DFT results

formula; system; theory; remark; result
amorphous Zn2SiO4; reaction Zn-O + NH3 → Zn-NH2 + H-O of one molecule with one Zn-O bond, at one 3.35 Å bond picked for a low transition state, with the attacked Zn bonded to 3 O, and the leaving O to 1 Si and 2 Zn at angles of 65°, 113° and 139° to the bond, in the product; r2SCAN+rVV10; "a learned potential made the glass; other bonds change too; the attacked bond doesn't fully break"; "attacked-Zn Bader charge 1.28 e; q_Bader(leaving O) -1.49 e; q_Bader(N of the molecule) -1.31 e; net Bader charge on the transferring H 0.69 e"
amorphous InGaZnO4; reaction Zn-O + H2 → Zn-H + H-O of one molecule with one Zn-O bond, at one 1.97 Å bond picked for a low transition state, with the attacked Zn bonded to 4 O, and the leaving O to 2 Zn and 2 In at angles of 84°, 113° and 166° to the bond, with the molecule beside it, before it reacts; r2SCAN+rVV10; a learned potential made the glass; "attacked-Zn Bader charge 1.28 e; q_Bader(leaving O) -1.28 e; AIM charge on the attacking hydrogen atom from the reactant molecule -0.01 e; net Bader charge on the transferring H -0.01 e"
a-ZnSnO3; reaction Zn-O + H2 → Zn-H + H-O of one molecule with one Zn-O bond, transition state at a representative Zn–O bond (1.99 Å), attacked Zn environment 4 O, leaving O environment 4 Zn at 90°, 109° and 113° to the bond; r2SCAN+rVV10; "a learned potential made the glass; other bonds change too; reducing the cations instead may be far more favourable; a higher saddle may lie on the way"; "attacked-Zn Bader charge 1.27 e; q_Bader(leaving O) -1.20 e; AIM charge on the attacking hydrogen atom from the reactant molecule -0.26 e; net Bader charge on the transferring H 0.30 e"